crystal; space group; system; theory; remark; result
V2NbTa2C5; I4/mmm, #139; (110) face, 4.3 Å film; r²SCAN; -; density of states N(E) averaged over approximately EF ± 0.2 eV 0.422 states/eV per atom
TaW5; C2/m, #12; (110) face, 12.0 Å film; r²SCAN; -; density of states N(E) averaged over approximately EF ± 0.2 eV 0.574 states/eV per atom
Sc2SiSe; R-3m, #166; (11-20) face, 5.7 Å film; r²SCAN; -; density of states N(E) averaged over approximately EF ± 0.2 eV 0.767 states/eV per atom
MgNi4P2; R-3m, #166; (11-20) face, 3.8 Å film; PBEsol; -; density of states N(E) averaged over approximately EF ± 0.2 eV 0.580 states/eV per atom
CaPtCuGa2; P4/nmm, #129; -; r2SCAN+SOC; -; density of states N(E) averaged over approximately EF ± 0.2 eV 0.369 states/eV per atom
SrPd2Au4; I4/mmm, #139; (100) face, 10.4 Å film; r²SCAN; -; density of states N(E) averaged over approximately EF ± 0.2 eV 0.356 states/eV per atom
Mo5Ag; C2/m, #12; (100) face, 7.7 Å film; r2SCAN+SOC; -; density of states N(E) averaged over approximately EF ± 0.2 eV 0.752 states/eV per atom
Y2Pd6Sb3; P-62m, #189; (10-10) face, 13.1 Å film; r²SCAN; -; density of states N(E) averaged over approximately EF ± 0.2 eV 0.439 states/eV per atom
La3Al4Ge2; C2/m, #12; (010) face, 6.5 Å film; v2-sregTM; -; density of states N(E) averaged over approximately EF ± 0.2 eV 0.692 states/eV per atom
Co3Ni; R-3m, #166; -; HSE06; -; "density of states N(E) averaged over approximately EF ± 0.2 eV 0.421 states/eV per atom; spin polarisation of the electronic states near the Fermi level -51.93 %; maximum local spin moment 2.097 Bohr magnetons"
Fe3Co; P4/nmm; (100) surface, 8.4 Å film; r²SCAN; -; "density of states N(E) averaged over approximately EF ± 0.2 eV 0.609 states/eV per atom; spin polarisation of the electronic states near the Fermi level -55.06 %; maximum local spin moment 3.246 Bohr magnetons"
AlB2-type yttrium disilicide; -; (10-11) face, 13.1 Å film; HSE06; -; density of states N(E) averaged over approximately EF ± 0.2 eV 0.462 states/eV per atom
TiNb4Ge3; I4/mcm, #140; (101) face, 4.5 Å film; HSE06; -; density of states N(E) averaged over approximately EF ± 0.2 eV 0.585 states/eV per atom
TaV5C4; C2/m; -; HSE06; -; density of states N(E) averaged over approximately EF ± 0.2 eV 0.358 states/eV per atom
MgSc3Ir2; -; thin (110)-oriented layer, about 9 Å thick (on the ordered crystal's own axes); vdW-DF3-opt2; doubtful; density of states N(E) averaged over approximately EF ± 0.2 eV 0.837 states/eV per atom
ordered Zr0.75Ti0.25As; P3m1, #156; (11-20) face, 5.6 Å film; r2SCAN+SOC; -; density of states N(E) averaged over approximately EF ± 0.2 eV 0.474 states/eV per atom